DFT results

Compound; Symmetry; System; Theory; Result
CdZn3Te4; R3m; (11-20) face, 6.5 Å thick layer; HISS; calculated E_g 2.64 eV
Ti2RuAl3; P63/mmc; neutral H interstitial, 36-atom cell, from the pure elements; PET-OMAD-S (machine-learned potential); formation enthalpy -0.26 eV